DFT results

Zr2Nb3SiCN3 in Cm / PBE / DOS near E_F (about ±0.4 eV): 0.367 states/eV per atom
InLiO in #123, substitutional N on the O site, 1/8 substitution / vdW-DF-cx / DOS near E_F (about ±0.4 eV): 0.238 states/eV per atom
W₃GeSi₅ in #42 / PBE / DOS near E_F (about ±0.4 eV): 0.164 states/eV per atom
RhAl₂ in #123 / r2SCAN+rVV10 / DOS near E_F (about ±0.4 eV): 0.346 states/eV per atom
1T-TaS₂ in #164, substitutional Br on the S site, 1/18 substitution / PBE+D3(BJ) / DOS near E_F (about ±0.4 eV): 0.342 states/eV per atom
PtNiSi₂ in #31, substitutional Co on the Ni site, 1/8 substitution / PBE / DOS near E_F (about ±0.4 eV): 0.292 states/eV per atom
Sn₃Ge₅ in #215 / PBE / DOS near E_F (about ±0.4 eV): 0.087 states/eV per atom / enthalpy of mixing ΔH_mix with respect to pure Fd3̄m germanium and Fd3̄m tin: 39.54 meV per atom
Ti₄Si₃Ge in #10, substitutional Ta on the Ti site (site 1 of 2), doped with 6.25% tantalum / PBEsol / DOS near E_F (about ±0.4 eV): 0.582 states/eV per atom
ThSbTe in #129 / PBEsol / DOS near E_F (about ±0.4 eV): 0.537 states/eV per atom
TaSe₂ in #194, substitutional Cl on the Se site, 1/16 substitution / optB88-vdW / DOS near E_F (about ±0.4 eV): 0.566 states/eV per atom
AlVC₂ in #156, substitutional Mo on the vanadium site (4-fold site), 1/8 substitution / PBE / DOS near E_F (about ±0.4 eV): 0.343 states/eV per atom
B₂CTe in #160, substitutional Se on the Te site, 1/7 substitution / PBE / DOS near E_F (about ±0.4 eV): 0.205 states/eV per atom
CoNi₃Si₈ in #221, substitutional Mn on the Ni site, 1/6 substitution / PBE / DOS near E_F (about ±0.4 eV): 0.266 states/eV per atom
WMoB₄ in #164 / PBE / DOS near E_F (about ±0.4 eV): 0.282 states/eV per atom
Zr₆P₂O in #12 / PBE / DOS near E_F (about ±0.4 eV): 0.605 states/eV per atom
TiNb₃Al₂C₂ in #156, substitutional N on the C site (next to 3 Nb and 3 Ti), 1/8 substitution / r2SCAN / DOS near E_F (about ±0.4 eV): 0.354 states/eV per atom